Simulation summary

* CuPbCs2F6 (Fm-3m, No. 225): r2SCAN shifted to the HSE06 gap photon energy hν at the 10 per micron onset of direct absorption 3.85 eV, α at 589 nm (direct transitions only) 0.00 per μm, limiting efficiency of a 0.5-micrometre-thick solar cell based on the direct absorption spectrum 1.7 %